optB88-vdW//rev-vdW-DF2 gives NH3/Mo(110) (lateral cell area: 1.12 nm²) an E_ads per adsorbate at 0.9 nm⁻² (average, negative = bound) of -1.12 eV, an E_ads per adsorbate at 3.6 nm⁻² (average, negative = bound) of -0.97 eV, an E_ads per adsorbate at 5.3 nm⁻² (average, negative = bound) of -0.83 eV and an E_ads per adsorbate at 7.1 nm⁻² (average, negative = bound) of -0.72 eV.
rev-vdW-DF2 predicts that adsorbed NH3 on the Al/Ni-terminated (110) surface of NiAl (lateral cell area: 0.94 nm²) (remark: not checked against measurements) has an E_ads per adsorbate at 1.1 nm⁻² (average, negative = bound) of -0.88 eV, an E_ads per adsorbate at 2.1 nm⁻² (average, negative = bound) of -0.80 eV, an E_ads per adsorbate at 3.2 nm⁻² (average, negative = bound) of -0.71 eV, an E_ads per adsorbate at 4.3 nm⁻² (average, negative = bound) of -0.66 eV, an E_ads per adsorbate at 5.3 nm⁻² (average, negative = bound) of -0.53 eV and an E_ads per adsorbate at 6.4 nm⁻² (average, negative = bound) of -0.44 eV.
r2SCAN+rVV10//rev-vdW-DF2 gives an overlayer of CO on Al-terminated Al3Ti(110) (lateral cell area: 1.4 nm²) (remark: not checked against measurements; the surface itself rearranges; at best metastable in rev-vdW-DF2) an E_ads per adsorbate at 10.7 nm⁻² (average, negative = bound) of -0.94 eV and an E_ads per adsorbate at 12.9 nm⁻² (average, negative = bound) of -0.87 eV.
r2SCAN+rVV10//rev-vdW-DF2 gives an adlayer of atomic Zn on Cu(111) (0.9 nm² cell) (remark: not checked against measurements) an E_ads per adsorbate at 1.1 nm⁻² (average, negative = bound) of -1.52 eV and an E_ads per adsorbate at 17.7 nm⁻² (average, negative = bound) of -2.09 eV.
rev-vdW-DF2 gives an adlayer of cod on Si-terminated PtSi(011) (axes b < a < c) (1.58 nm² cell, cod: 1,5-cyclooctadiene) (remark: not checked against measurements; lies above a mixture of thinner and denser layers in rev-vdW-DF2) an E_ads per adsorbate at 1.3 nm⁻² (average, negative = bound) of -1.95 eV.
optB88-vdW//rev-vdW-DF2 gives the CH3/MoSi2(110) adlayer (tetragonal, Mo/Si-terminated substrate) (lateral cell area: 1.25 nm²) (remark: not checked against measurements; lies above a mixture of thinner and denser layers in rev-vdW-DF2) an E_ads per adsorbate at 3.2 nm⁻² (average, negative = bound) of -1.99 eV.
RPBE//rev-vdW-DF2 gives C6H6/Ru(10-15) (lateral cell area: 1.69 nm²) (remark: not checked against measurements; a forced packing, past saturation) an E_ads per adsorbate at 3.0 nm⁻² (average, negative = bound) of 0.04 eV.
RPBE//rev-vdW-DF2 gives an overlayer of CO on the Mo/N-terminated (001) surface of β-Mo2N (lateral cell area: 1.08 nm²) (remark: not checked against measurements; the surface itself rearranges; a forced packing, past saturation) an E_ads per adsorbate at 16.7 nm⁻² (average, negative = bound) of -0.07 eV.
rev-vdW-DF2 predicts that an adlayer of CH3 on Al-terminated RuAl(100) (1.07 nm² cell) (remark: not checked against measurements) has an E_ads per adsorbate at 0.9 nm⁻² (average, negative = bound) of -2.35 eV, an E_ads per adsorbate at 2.8 nm⁻² (average, negative = bound) of -2.33 eV, an E_ads per adsorbate at 5.6 nm⁻² (average, negative = bound) of -2.29 eV, an E_ads per adsorbate at 6.5 nm⁻² (average, negative = bound) of -2.24 eV, an E_ads per adsorbate at 7.4 nm⁻² (average, negative = bound) of -2.19 eV and an E_ads per adsorbate at 8.4 nm⁻² (average, negative = bound) of -2.12 eV.
r2SCAN+rVV10//rev-vdW-DF2 gives a layer of adsorbed NO on the Si-terminated IrSi(011) slab (axes labelled so that b < a < c) (lateral cell area: 1.57 nm²) (remark: not checked against measurements; the surface itself rearranges; lies above a mixture of thinner and denser layers in rev-vdW-DF2; may be too high, as it was run without spin) an E_ads per adsorbate at 8.9 nm⁻² (average, negative = bound) of -1.40 eV and an E_ads per adsorbate at 9.5 nm⁻² (average, negative = bound) of -1.32 eV.
RPBE//rev-vdW-DF2 gives an adlayer of AlF on Al/Co-terminated CoAl(110) (0.91 nm² cell) (remark: not checked against measurements; the surface itself rearranges) an E_ads per adsorbate at 15.4 nm⁻² (average, negative = bound) of -1.47 eV.
optB88-vdW//rev-vdW-DF2 gives NO/Ni(111) (lateral cell area: 0.85 nm²) (remark: not checked against measurements) an E_ads per adsorbate at 1.2 nm⁻² (average, negative = bound) of -2.60 eV, an E_ads per adsorbate at 4.7 nm⁻² (average, negative = bound) of -2.59 eV, an E_ads per adsorbate at 7.1 nm⁻² (average, negative = bound) of -2.56 eV, an E_ads per adsorbate at 9.4 nm⁻² (average, negative = bound) of -2.53 eV, an E_ads per adsorbate at 11.8 nm⁻² (average, negative = bound) of -2.31 eV and an E_ads per adsorbate at 13.0 nm⁻² (average, negative = bound) of -2.18 eV.
r2SCAN+rVV10//rev-vdW-DF2 predicts that adsorbed PF3 on the Al/Rh-terminated (110) surface of RhAl (lateral cell area: 1.01 nm²) (remark: not checked against measurements) has an E_ads per adsorbate at 1.0 nm⁻² (average, negative = bound) of -2.14 eV, an E_ads per adsorbate at 2.0 nm⁻² (average, negative = bound) of -2.14 eV, an E_ads per adsorbate at 3.0 nm⁻² (average, negative = bound) of -2.17 eV, an E_ads per adsorbate at 4.0 nm⁻² (average, negative = bound) of -2.18 eV, an E_ads per adsorbate at 4.9 nm⁻² (average, negative = bound) of -1.96 eV and an E_ads per adsorbate at 5.9 nm⁻² (average, negative = bound) of -1.68 eV.
RPBE//rev-vdW-DF2 predicts that AlCl/Pt(111) (lateral cell area: 1.29 nm²) (remark: not checked against measurements; the surface itself rearranges; lies above a mixture of thinner and denser layers in rev-vdW-DF2) has an E_ads per adsorbate at 11.7 nm⁻² (average, negative = bound) of -2.16 eV.
optB88-vdW//rev-vdW-DF2 predicts that an adlayer of CH3 on Si-terminated CoSi2(111) (1.12 nm² cell) (remark: not checked against measurements; at best metastable in rev-vdW-DF2; a forced packing, past saturation) has an E_ads per adsorbate at 12.6 nm⁻² (average, negative = bound) of -1.35 eV.
optB88-vdW//rev-vdW-DF2 gives a layer of adsorbed CH3 on N-terminated ε-TaN(10-11) (lateral cell area: 1.12 nm²) (remark: not checked against measurements; at best metastable in rev-vdW-DF2; a forced packing, past saturation) an E_ads per adsorbate at 14.3 nm⁻² (average, negative = bound) of -0.85 eV.
rev-vdW-DF2 predicts that an overlayer of CH3 on Si-terminated Mo5Si3(110) (lateral cell area: 1.01 nm²) (remark: not checked against measurements; the surface itself rearranges; a forced packing, past saturation) has an E_ads per adsorbate at 14.9 nm⁻² (average, negative = bound) of -0.97 eV.
rev-vdW-DF2 predicts that a 1,5-cyclooctadiene (cod) adlayer on Rh(111) (1.01 nm² cell, cod: 1,5-cyclooctadiene) (remark: not checked against measurements; a forced packing, past saturation) has an E_ads per adsorbate at 4.0 nm⁻² (average, negative = bound) of -1.05 eV.
rev-vdW-DF2 predicts that CH3/Ir(211) (lateral cell area: 1.09 nm²) has an E_ads per adsorbate at 0.9 nm⁻² (average, negative = bound) of -2.71 eV, an E_ads per adsorbate at 3.7 nm⁻² (average, negative = bound) of -2.59 eV, an E_ads per adsorbate at 5.5 nm⁻² (average, negative = bound) of -2.42 eV, an E_ads per adsorbate at 6.4 nm⁻² (average, negative = bound) of -2.38 eV, an E_ads per adsorbate at 8.2 nm⁻² (average, negative = bound) of -2.27 eV and an E_ads per adsorbate at 9.1 nm⁻² (average, negative = bound) of -2.19 eV.
RPBE//rev-vdW-DF2 predicts that NO-covered Ni/Si-terminated NiSi(010) (b < a < c setting) (lateral cell area: 1.16 nm²) (remark: not checked against measurements) has an E_ads per adsorbate at 0.9 nm⁻² (average, negative = bound) of -1.84 eV, an E_ads per adsorbate at 3.5 nm⁻² (average, negative = bound) of -1.89 eV, an E_ads per adsorbate at 4.3 nm⁻² (average, negative = bound) of -1.70 eV, an E_ads per adsorbate at 5.2 nm⁻² (average, negative = bound) of -1.61 eV and an E_ads per adsorbate at 6.9 nm⁻² (average, negative = bound) of -1.46 eV.
RPBE//rev-vdW-DF2 gives an adlayer of chd on Ru/Si-terminated CsCl-type RuSi(110) (1.7 nm² cell, chd: 1,3-cyclohexadiene) (remark: not checked against measurements) an E_ads per adsorbate at 0.6 nm⁻² (average, negative = bound) of -0.03 eV, an E_ads per adsorbate at 1.2 nm⁻² (average, negative = bound) of 0.05 eV, an E_ads per adsorbate at 1.8 nm⁻² (average, negative = bound) of 0.24 eV and an E_ads per adsorbate at 2.4 nm⁻² (average, negative = bound) of 0.41 eV.
r2SCAN+rVV10//rev-vdW-DF2 predicts that CH3/t-WSi2(112), Si-terminated surface (lateral cell area: 1.24 nm²) (remark: not checked against measurements; the surface itself rearranges; may be far too high, as forms that rebuild the surface were set aside) has an E_ads per adsorbate at 10.5 nm⁻² (average, negative = bound) of -1.85 eV.
rev-vdW-DF2 gives the CH3(ads) layer on HfSi(210) (Si-term., b < c < a) (lateral cell area: 1.07 nm²) (remark: not checked against measurements) an E_ads per adsorbate at 10.3 nm⁻² (average, negative = bound) of -1.66 eV and an E_ads per adsorbate at 11.2 nm⁻² (average, negative = bound) of -1.60 eV.
r2SCAN+rVV10//rev-vdW-DF2 gives adsorbed CH3 on the Hf/N-terminated (100) surface of HfN (lateral cell area: 1.03 nm²) (remark: not checked against measurements; the surface itself rearranges; at best metastable in rev-vdW-DF2; a forced packing, past saturation; the program warned about an electronic state) an E_ads per adsorbate at 13.6 nm⁻² (average, negative = bound) of -1.02 eV.
r2SCAN+rVV10//rev-vdW-DF2 gives a layer of adsorbed C6H6 on Si-terminated C49 TiSi2(021) (lattice parameters a < c < b) (lateral cell area: 1.9 nm²) (remark: not checked against measurements; the surface itself rearranges; at best metastable in rev-vdW-DF2; a forced packing, past saturation) an E_ads per adsorbate at 3.2 nm⁻² (average, negative = bound) of -0.28 eV.
RPBE//rev-vdW-DF2 predicts that adsorbed CH3 on the Si/Ti-terminated (0001) surface of Ti5Si3 (lateral cell area: 1.44 nm²) (remark: not checked against measurements; its magnetic state may differ from rev-vdW-DF2's) has an E_ads per adsorbate at 2.8 nm⁻² (average, negative = bound) of -2.20 eV, an E_ads per adsorbate at 4.2 nm⁻² (average, negative = bound) of -1.88 eV and an E_ads per adsorbate at 9.7 nm⁻² (average, negative = bound) of -1.19 eV.
r2SCAN+rVV10//rev-vdW-DF2 predicts that Al-terminated γ-TiAl(110) bearing a NO adlayer (lateral cell area: 1.37 nm²) (remark: not checked against measurements; at best metastable in rev-vdW-DF2; the slab's lower magnetic state isn't used) has an E_ads per adsorbate at 4.4 nm⁻² (average, negative = bound) of -3.50 eV.
optB88-vdW//rev-vdW-DF2 predicts that an adlayer of C6H6 on Si-terminated Mo3Si(110) (2.03 nm² cell) (remark: not checked against measurements) has an E_ads per adsorbate at 0.5 nm⁻² (average, negative = bound) of -0.61 eV, an E_ads per adsorbate at 1.0 nm⁻² (average, negative = bound) of -0.63 eV, an E_ads per adsorbate at 1.5 nm⁻² (average, negative = bound) of -0.64 eV, an E_ads per adsorbate at 2.0 nm⁻² (average, negative = bound) of -0.66 eV, an E_ads per adsorbate at 2.5 nm⁻² (average, negative = bound) of -0.65 eV and an E_ads per adsorbate at 3.0 nm⁻² (average, negative = bound) of -0.67 eV.
optB88-vdW//rev-vdW-DF2 gives an adlayer of tmeda on Co/Si-terminated CoSi(100) (1.56 nm² cell, tmeda: tetramethylethylenediamine) (remark: not checked against measurements; lies above a mixture of thinner and denser layers in rev-vdW-DF2) an E_ads per adsorbate at 1.9 nm⁻² (average, negative = bound) of -1.64 eV.
r2SCAN+rVV10//rev-vdW-DF2 predicts that an adlayer of PF3 on Co(0001) (0.85 nm² cell) (remark: not checked against measurements) has an E_ads per adsorbate at 1.2 nm⁻² (average, negative = bound) of -1.77 eV, an E_ads per adsorbate at 2.4 nm⁻² (average, negative = bound) of -1.80 eV, an E_ads per adsorbate at 3.5 nm⁻² (average, negative = bound) of -1.82 eV and an E_ads per adsorbate at 4.7 nm⁻² (average, negative = bound) of -1.84 eV.
r2SCAN+rVV10//rev-vdW-DF2 gives an adlayer of NO on Si-terminated TaSi2(10-12) (1.53 nm² cell) (remark: not checked against measurements; the surface itself rearranges; at best metastable in rev-vdW-DF2; the program warned about an electronic state) an E_ads per adsorbate at 9.8 nm⁻² (average, negative = bound) of -2.12 eV.
RPBE//rev-vdW-DF2 gives NO/W(110) (lateral cell area: 1.14 nm²) an E_ads per adsorbate at 7.0 nm⁻² (average, negative = bound) of -2.74 eV, an E_ads per adsorbate at 8.8 nm⁻² (average, negative = bound) of -2.50 eV, an E_ads per adsorbate at 10.5 nm⁻² (average, negative = bound) of -2.16 eV, an E_ads per adsorbate at 14.1 nm⁻² (average, negative = bound) of -1.82 eV and an E_ads per adsorbate at 15.8 nm⁻² (average, negative = bound) of -1.47 eV.